HfZrO4 (Pc), Sb on Hf's site, net spin 1 μB at charge -2 and 0 μB at charge -3, in a metastable form at charge -3 / DFT-r2SCAN (remark: one charge is never the lowest (negative U); the same atoms are lower as another defect; such energies were too low in their lab check) / vertical absorption energy for exciting an electron from the defect at charge -3 to the conduction band: 1.38 eV